First-principles data

[DFT-r2SCAN] Cd5Zn2Se7 (space group #160): ΔEf = -0.8 eV per atom
[DFT-PBEsol] MgHfN2 (space group #166), (10-10) surface plane, thickness t = 3.7 Å: electron affinity (EA) = 3.2 eV
[MS0] YGa3Al2 (space group #164), (10-10) surface plane, thickness t = 7.8 Å (remark: doubtful: it includes the strain energy of another functional's geometry): γ_surf = 1.1 J/m^2
[DFT-HSE06] BiSnO2Br (space group Fmm2): crystal density = 7.346 g/cm3, ⟨dNN⟩ = 2.482 Å, a = 5.544 Å, unit-cell edge length b = 16.65 Å, c = 12.92 Å, average distance from Bi to its 4 nearest neighbors = 2.271 Å
[DFT-PBEsol] Al6P5Sb (space group P3m1): theoretical E_gap (HOMO-LUMO) = 0.000 eV
[N12] Zn2Sn2As3Sb (space group C2), Au substituting for Zn, 1 in 8: theoretical E_gap (HOMO-LUMO) = 0.000 eV
[DFT-r2SCAN] CaCu2As2 (space group #164), (11-20) surface plane, thickness t = 4.0 Å: density of states within about 0.2 eV of the Fermi energy = 0.582 states/eV per atom
[HLE16] In2Ga3As3Sb2 (space group #44), (100) surface plane, thickness t = 4.2 Å: theoretical Eg = 1.8 eV
[DFT-PBEsol] YNi2Zn4, (100) slab, thickness: approx. 10 Å, indexing: ordered cell, substitution: Mg for outermost Zn: work function Φ = 3.7 eV
[DFT-r2SCAN] CrAl (space group #227), neutral Cr vacancy, 32-site supercell (remark: doubtful: the moment doesn't fit the electron count, so bands are partly filled on this k-mesh): total magnetic moment per cell = 4.88 μB, largest local spin magnetic moment μ_spin = 3.204 μB
[SOGGA] wolframite-type GaTaO4 (space group #13): average electronic part of the relative permittivity = 5.061, polarization-averaged long-wavelength refractive index = 2.250
[DFT-r2SCAN] FrZnI3 (space group #36) (remark: doubtful: it relaxed to a cell whose proportions differ from the given one's by over 8%): average volume per atom = 45 Å3/atom
[r2SCAN+D3(BJ)] rutile TiO2 (space group #136), Sr substituting for Ti, substituted fraction x = 1/16 (remark: doubtful: the cell isn't fully relaxed): total magnetic moment per cell = 0.908 μB, largest local spin magnetic moment μ_spin = 0.691 μB
[DFT-r2SCAN] CsHS (space group #87), Cl substituting for S, substituted fraction x = 1/8: ΔE_sub = 1.0 eV
[DFT-r2SCAN] RbTaP2O8 (space group #12), neutral P vacancy, 36-atom supercell, elemental reference states: formation enthalpy = 12.4 eV
[DFT-PBEsol] Zr2TiIr2In3 (space group #38): θD from elastic constants = 301.9 K